Calculated properties

3C-SiC (F-43m), Ti on C's site, with the pure elements as reservoirs | HSE (remark: a lower state may be missing; a hybrid suits this metal reservoir poorly; not checked against measurements) | formation energy with Fermi level at valence band top (charge +1) 5.19 eV | formation energy with Fermi level at valence band top (charge 0) 7.24 eV